DFT results

1. monoclinic HfO2 (space group P21/c), La on Hf's site next to Nb on Hf's site, charge +2, spin 1, about C1 symmetry, nucleus: O with 3 Hf at 2.13 to 2.16 Å, 1 O at 2.36 Å and 1 La at 2.37 Å, 2.36 Å from the atom with the most spin: PBEsol on HSE06 geometries (remark: the sign means little, as η is near 1) nuclear quadrupole coupling constant of ¹⁷O -0.51 MHz
2. baddeleyite (ZrO2), point defect Cr_Zr, charge 0, spin 1, about C1 symmetry, nucleus: O with 3 Zr at 2.06 to 2.15 Å, 2.8 Å from the atom with the most spin: r²SCAN on HSE06 geometries nuclear quadrupole coupling constant of ¹⁷O 1.92 MHz, spin density integrated over the atom's Voronoi cell 0.009 electrons